DFT results

## alpha-Al2O3 (R-3c, #167), germanium–vacancy complex (GeAl–VO), net spin 0 μB at charge +3 and 1 μB at charge +2, in a metastable form at charge +2
DD-r2SCAN results
remark: one charge is never the lowest (negative U); the pair isn't bound at some charges
mass-weighted displacement ΔQ between charge states +3 and +2: 2.09 amu^½ Å
maximum atomic displacement between charge states +3 and +2: 0.17 angstrom

## diamond cubic Si (Fd-3m, #227), aluminum–zinc complex (AlSi–ZnSi), net spin 1 μB at charge 0 and 0 μB at charge -1
HSE06 results
mass-weighted displacement ΔQ between charge states 0 and -1: 0.98 amu^½ Å
maximum atomic displacement between charge states 0 and -1: 0.06 angstrom

## monoclinic ZrO2 (P21/c), Cl on O's site, on the O site with 3 Zr neighbours at a mean 2.09 Å, net spin 1 μB at charge +2 and 0 μB at charge +1
HSE06 results
remark: one charge is never the lowest (negative U)
mass-weighted displacement ΔQ between charge states +2 and +1: 3.31 amu^½ Å
maximum atomic displacement between charge states +2 and +1: 0.36 angstrom

## beta-Ga2O3, fluorine–vacancy complex (FO–VGa), on the Ga site with 4 O neighbours at a mean 1.84 Å and the O site with 3 Ga neighbours at a mean 1.91 Å, net spin 1 μB at charge -1 and 0 μB at charge -2, in a metastable form at charge -2
HSE06 results
mass-weighted displacement ΔQ between charge states -1 and -2: 2.47 amu^½ Å
maximum atomic displacement between charge states -1 and -2: 0.18 angstrom

## 4H-SiC, aluminum–silicon complex (AlSi–SiC), on the quasi-cubic site of C and the quasi-cubic site of Si, net spin 1 μB at charge 0 and 0 μB at charge -1
HISS results
remark: the pair isn't bound at some charges
mass-weighted displacement ΔQ between charge states 0 and -1: 1.03 amu^½ Å
maximum atomic displacement between charge states 0 and -1: 0.14 angstrom

## monoclinic HfO2 (P21/c), Lu on Hf's site next to Lu on Hf's site, net spin 1 μB at charge -1 and 0 μB at charge -2, in a metastable form at charge -2
HSE06 results
remark: one charge is never the lowest (negative U); the pair isn't bound at some charges
mass-weighted displacement ΔQ between charge states -1 and -2: 3.39 amu^½ Å
maximum atomic displacement between charge states -1 and -2: 0.18 angstrom

## wurtzite GaN (P63mc), F on N's site next to S on N's site, net spin 1 μB at charge +2 and 0 μB at charge +1
r²SCAN results
remark: one charge is never the lowest (negative U); the pair isn't bound at some charges
mass-weighted displacement ΔQ between charge states +2 and +1: 3.56 amu^½ Å
maximum atomic displacement between charge states +2 and +1: 0.47 angstrom

## w-AlN, platinum replacing aluminum (PtAl), net spin 2 μB at charge +1 and 3 μB at charge 0
HSE06 results
mass-weighted displacement ΔQ between charge states +1 and 0: 3.30 amu^½ Å
maximum atomic displacement between charge states +1 and 0: 0.27 angstrom